Computed values

ordered Cd₀.₅Hg₀.₅S(110) surface [Pmn2₁, no. 31], 14.6 Å thick film | PBE+D3(BJ) | IP: 5.70 eV
GeSi₂N₄ [Cc, no. 9], neutral Vac_Si (site 1 of 2), supercell size: 28 atoms | DFT-PBE | net magnetic moment of the simulation cell (spin only): 3.999 μB | largest local spin magnetic moment μ_spin: 0.276 μB